Simulation summary

Formula, Case, Functional, Remark, Fermi-contact hyperfine coupling a for silicon-29 [MHz], Anisotropic part b of the silicon-29 hyperfine interaction (where A∥ = a + 2b) [MHz]
elemental silicon-I, "interstitial Cu atom (Cu_i), charge 0, spin 1/2, about Td symmetry, nucleus: Si with 4 Si at 2.36 to 2.39 Å and 1 Cu at 2.71 Å, 2.71 Å from the atom with the most spin, mean of 6 alike", r2SCAN on HSE06 geometries, probably depends on the cell's size; the isotropic part lacks core polarization, -20.5, -0.32